Calculated properties

| Crystal | Space group | Theory | Result |
|---|---|---|---|
| Pd2Ca3BaO6 | C2, monoclinic | r2SCAN meta-GGA | D_calc 5.439 g/cm³; average nearest-neighbor distance ⟨dNN⟩ 2.132 Å; unit-cell parameter a 5.266 Å; b 12.55 Å; cell parameter along the c axis 5.273 Å; β (conventional cell) 97.03 ° |
| Ir4Bi3AsS4 | R3 | HSE06 hybrid DFT | D_calc 11.89 g/cm³; average nearest-neighbor distance ⟨dNN⟩ 2.449 Å; unit-cell parameter a 8.516 Å; cell parameter along the c axis 10.66 Å; Bi–neighbour distance averaged over the 4 closest atoms 2.629 Å; As–neighbour distance averaged over the 4 closest atoms 2.478 Å |